periclase (MgO), substitutional B impurity at the Mg site paired with a substitutional B impurity at the Mg site, charge +1, spin 1/2, about C2 symmetry, nucleus: O with 1 B at 1.49 Å and 5 Mg at 2.10 to 2.38 Å, 1.49 Å from the atom with the most spin, mean of 2 alike by HSE06 (remark: this charge is never the stable one) => net p spin on the atom (in its PAW sphere) 0.041 electrons
TaBr5* → TaBr4* + Br* step on Si-terminated TaSi2(10-12) at a CH3 precoverage of 6.5 nm⁻², surface cell area 1.53 nm² by r2SCAN+rVV10//rev-vdW-DF2 (remark: the same calculation in rev-vdW-DF2 missed its lab check on clean surfaces' barriers; the saddle has no imaginary mode on a rigid slab; the surface itself rearranges; the layer rearranges into a higher form than its reference, and a lower one may exist; getting through the layer probably has a higher barrier; it binds differently on the clean surface) => energy of the transition state less that on the clean surface, both relative to the gas 1.49 eV